{"formula": "tetragonal W6CoMn2Ni3", "sg": "P4mm, tetragonal", "xc": "WC", "net magnetic moment [μB/atom]": 0.3}
{"formula": "CaMnSb2", "sg": "P4/nmm", "case": "+3% biaxial strain in the (001) plane", "xc": "PBEsol", "net magnetic moment [μB/atom]": 0.0}
{"formula": "monoclinic CoPt3Pd4", "sg": "C2/m, monoclinic", "case": "constrained to the CoPt3Ni4 lattice", "xc": "r²SCAN", "net magnetic moment [μB/atom]": 0.5}
{"formula": "cubic C4H12Br4FeP", "sg": "F-43m, cubic", "xc": "LDA", "net magnetic moment [μB/atom]": 0.2}
{"formula": "rhombohedral YCr2AlO6", "sg": "R3, rhombohedral", "case": "R3 ordering, 62% unlike pairs", "xc": "r²SCAN+rVV10", "remark": "not the ground state", "net magnetic moment [μB/atom]": 0.6}
{"formula": "VPt2Se3Te3", "sg": "P31m", "xc": "r²SCAN+D3(BJ)", "net magnetic moment [μB/atom]": 0.2}
{"formula": "tetragonal Co8Ge", "sg": "I4/mmm, tetragonal", "xc": "LDA", "net magnetic moment [μB/atom]": 1.2}
{"formula": "trigonal BaRhSO6", "sg": "P312, trigonal", "case": "shear strain of +2.25% between the [0001] and [11-20] directions", "xc": "HSEsol", "net magnetic moment [μB/atom]": 0.1}
{"formula": "tetragonal TaMnPt2", "sg": "I4/mmm, tetragonal", "xc": "LDA", "net magnetic moment [μB/atom]": 0.6}
{"formula": "tetragonal Nd2MnRePb2", "sg": "P-4m2, tetragonal", "xc": "PBEsol", "net magnetic moment [μB/atom]": 1.6}
{"formula": "Nb5Fe", "sg": "P4/mmm", "xc": "LDA", "net magnetic moment [μB/atom]": 0.1}
{"formula": "triclinic Cr4Al11", "sg": "P-1, triclinic", "xc": "PBEsol", "remark": "doubtful: the cell's symmetry or starting geometry may have kept it from a lower structure", "net magnetic moment [μB/atom]": 0.3}
{"formula": "Rb5RhTeO2", "sg": "P4/mmm", "xc": "DD-r²SCANH", "net magnetic moment [μB/atom]": 0.2}
{"formula": "tetragonal Ni5Co2Sn", "sg": "I4/mmm, tetragonal", "xc": "optB88-vdW", "net magnetic moment [μB/atom]": 0.6}
{"formula": "orthorhombic Ru2IrCo3Ni2", "sg": "Pmmm, orthorhombic", "xc": "OFR2", "net magnetic moment [μB/atom]": 0.8}
{"formula": "HfPdCoGa", "sg": "F-43m", "xc": "HSE06", "net magnetic moment [μB/atom]": 0.5}
{"formula": "monoclinic V2Nb2S5Se3", "sg": "Pm, monoclinic", "case": "AFM, alternating (001) planes", "xc": "HSE06+D3(BJ)", "net magnetic moment [μB/atom]": 0.0}
{"formula": "tetragonal EuPd2Si2", "sg": "P4/nmm, tetragonal", "xc": "PBEsol", "net magnetic moment [μB/atom]": 1.4}
{"formula": "Tb3Ga5O12", "sg": "Ia-3d", "xc": "PBEsol", "net magnetic moment [μB/atom]": 0.9}
{"formula": "MoMnAs", "sg": "P4/nmm", "case": "-1.5% uniaxial strain along [100]", "xc": "r²SCAN", "net magnetic moment [μB/atom]": 0.0}
{"formula": "cubic NbFe4Rh", "sg": "F-43m, cubic", "case": "parallel spins", "xc": "SCAN+rVV10", "net magnetic moment [μB/atom]": 1.6}
{"formula": "NdIrInGa4", "sg": "P4/mmm", "xc": "r²SCAN", "remark": "doubtful: the run may have ended in a false, metastable or unconverged electronic or spin state", "net magnetic moment [μB/atom]": 0.0}
{"formula": "monoclinic Mn2CoS2O4", "sg": "Cm, monoclinic", "case": "uniaxial [010] strain of -1.6%", "xc": "r²SCAN+rVV10", "net magnetic moment [μB/atom]": 0.7}
{"formula": "monoclinic CuNiO2", "sg": "C2/m, monoclinic", "case": "120° spin spiral", "xc": "HSE06", "net magnetic moment [μB/atom]": 0.0}
{"formula": "tetragonal CoPt7", "sg": "I4/mmm, tetragonal", "case": "+1.6% isotropic strain within the (001) plane", "xc": "r²SCAN", "net magnetic moment [μB/atom]": 0.5}
{"formula": "Zr2FeCo", "sg": "P4/mmm", "xc": "SCAN", "net magnetic moment [μB/atom]": 0.3}
{"formula": "orthorhombic UWB4", "sg": "Cmmm, orthorhombic", "xc": "AM05+SOC", "net magnetic moment [μB/atom]": 0.1}
{"formula": "Rh3Ni5", "sg": "Cmmm", "xc": "TM", "net magnetic moment [μB/atom]": 0.7}
{"formula": "Au2MnF6", "sg": "C2/m", "xc": "PBEsol", "net magnetic moment [μB/atom]": 0.3}
{"formula": "orthorhombic TiNb3CrN5", "sg": "Imm2, orthorhombic", "xc": "PBEsol", "net magnetic moment [μB/atom]": 0.1}
{"formula": "C38-type manganese aluminum germanide", "case": "-1.5% isotropic strain within the (001) plane", "observed": "unstrained MnAlGe (Cu2Sb type, P4/nmm): saturation moment per atom 0.567 μB", "xc": "HSE06", "net magnetic moment [μB/atom]": 1.0}
{"formula": "K2MnCl4Br2", "sg": "I4/mmm", "case": "+2.4% uniaxial strain along [001]", "xc": "WC", "net magnetic moment [μB/atom]": 0.3}